DFT results

r2SCAN-D4/SMD//B3LYP-D4 run on the aqueous cleavage of the Si-Si bond of Si(SiH3)2F-SiH3 (a cluster model of silicon) by OH⁻, 3 further explicit waters, etchant at 1 mol/L, an alternative to the lowest path found, associative path (remark: this method missed its lab check) finished: Gibbs energy of activation at 25 °C taken as the largest increase from the reactants or any preceding minimum = 29.3 kJ/mol
RPBE//rev-vdW-DF2 run on the reaction Ir(cyclo[C(CH2)CHCHCHCH])* → Ir* + cyclo[C(CH2)CHCHCHCH]* on Ir(211) finished: forward activation barrier from the adsorbed reactant = 1.22 eV